Calculated properties

formula & system & functional & remark & result \\
\hline
amorphous SiO$_2$ surface bearing 4.1 OH groups per nm² & reaction Ru(C6H6)(chd) → Ru(C6H6)* + chd (Ru(C6H6)(chd) = (benzene)(1,3-cyclohexadiene)ruthenium) at a full inhibitor layer of (dimethylamino)trimethylsilane (bound by SiMe3(NMe2) + H* → SiC3H9* + C2H7N; 2.8 per nm²), 1.45 nm² cell, gas at 10 Pa & transition-state theory on HSE06-D3(BJ)//r2SCAN+rVV10 & not checked against measurements; a higher saddle may lie on the way; from a constrained structure, not a true saddle; one patch of a glass that a learned potential made; the constraint may raise the top; the slab has a lower form; the true top may be higher; with estimated vibrations & activation energy of the reaction from the adsorbed state, from the local Arrhenius slope at 250 °C 4.60 eV; base-10 logarithm of the unimolecular rate constant from the adsorbed state in s⁻¹ at 250 °C -31.5; log10 of the reactive sticking coefficient at 250 °C -44.0 \\
bare Ru(0001) & reaction Hf(NO3)4 → HfN4O12* (with its ring open) at a full inhibitor layer of acetic acid (bound by AcOH → C2H3O2* + ½ H2; 7.6 per nm²), 1.57 nm² cell, gas at 10 Pa & transition-state theory on rev-vdW-DF2//r2SCAN+rVV10 & not checked against measurements; an inhibitor lifts off the surface, over an unknown barrier; includes a rearrangement of the surface; the adsorbed precursor is ionized, so this holds only at about one per cell; the inhibitors move aside, over an unknown barrier; with estimated vibrations & activation energy of the reaction from the adsorbed state, from the local Arrhenius slope at 250 °C 0.58 eV; base-10 logarithm of the unimolecular rate constant from the adsorbed state in s⁻¹ at 250 °C 6.4 \\
clean TiN(100) & reaction Ru(C6H6)(chd) → Ru(chd)* + C6H6* (Ru(C6H6)(chd) = (benzene)(1,3-cyclohexadiene)ruthenium) at a full inhibitor layer of acetic acid (bound by AcOH → C2H3O2* + ½ H2; 5.6 per nm²), less one molecule per cell,, 1.78 nm² cell, gas at 10 Pa & transition-state theory on rev-vdW-DF2//r2SCAN+rVV10 & not checked against measurements; from a constrained structure, not a true saddle; its electronic state is in doubt; with estimated vibrations & activation energy of the reaction from the adsorbed state, from the local Arrhenius slope at 250 °C 0.79 eV; base-10 logarithm of the unimolecular rate constant from the adsorbed state in s⁻¹ at 250 °C 5.4; log k$_b$ (base 10, backward reaction, s⁻¹) at 250 °C 6.1; log10 of the forward turnover frequency in s⁻¹ at 250 °C, neglecting the reverse reaction -0.9 \\
amorphous Al2O3 with 7.2 OH per nm² & reaction [C2H3O2]* + WF6 → F* + [C2H3O2]WF5* at a full inhibitor layer of acetic acid (bound by AcOH + OH* → C2H3O2* + H2O; 5.4 per nm²), 1.11 nm² cell, gas at 10 Pa & transition-state theory on HSE06-D3(BJ)//r2SCAN+rVV10 & not checked against measurements; an unconfirmed saddle; one patch of a glass that a learned potential made; other bonds change too; the reference layer relaxed to a lower form; the slab has a lower form; with estimated vibrations & activation energy of the reaction from the adsorbed state, from the local Arrhenius slope at 400 °C 1.63 eV; base-10 logarithm of the unimolecular rate constant from the adsorbed state in s⁻¹ at 400 °C 1.0; log k$_b$ (base 10, backward reaction, s⁻¹) at 400 °C 6.2; log10 of the forward turnover frequency in s⁻¹ at 400 °C, neglecting the reverse reaction -10.0 \\